Computed values

Q: What does r²SCAN give for amorphous-phase Cu60Zr40 (spin-unpolarized, bonds defined by d ≤ r_cov(A) + r_cov(B) + 0.45 Å) (remark: a learned potential made the glass)?
A: The mean Cu–Cu bond distance is 2.60 Å, the mean d(Cu-Zr) is 2.87 Å and the mean Zr–Zr bond distance is 3.35 Å.